r2SCAN predicts that InHg2SrSb (C2/m, No. 12) has a mean nearest-neighbour (NN) distance of antimony for a coordination number of 7 of 3.157 Å.
r2SCAN predicts that BiAu6In3Sb2 (Cm, No. 8) has a mean nearest-neighbour (NN) distance of antimony for a coordination number of 7 of 2.950 Å and a mean nearest-neighbour (NN) distance of bismuth for a coordination number of 7 of 3.028 Å.